crystal  space group  case  theory  remark  surface formation energy [J/m^2]
Ir (iridium)  #225  (501) surface plane, unreconstructed, vicinal to (100)  LDA on rescaled PBEsol geometries  not checked against measurements  3.6